Calculated properties

Crystal, System, Functional, Remark, Result
amorphous indium gallium zinc oxide with an atomic ratio of In:Ga:Zn = 1:2:1, "O atom (neighbours Ga at 1.85 Å (which has 5 O), Ga at 1.87 Å (5 O), In at 2.11 Å (6 O)), non-defective cell, melt-quench realization 7, spectrum broadened by 1 eV, photon energies calibrated using the experimental ZnO peak", LAK with a full core hole on r2SCAN geometries, not checked against measurements; a learned potential made the glass, peak cross-section of the O K-edge absorption (1st of 3 peaks) 0.96 Mb; peak cross-section of the O K-edge absorption (2nd of 3 peaks) 0.92 Mb; peak cross-section of the O K-edge absorption (3rd of 3 peaks) 0.66 Mb
bare monoclinic HfO2(-111), "intact adsorbed SiMe3(OMe), coverage 0.76 per nm²", r2SCAN on r2SCAN+rVV10 geometries, -, shift of the vacuum level by the adsorbate (relative to the adsorbate-free surface) -0.94 eV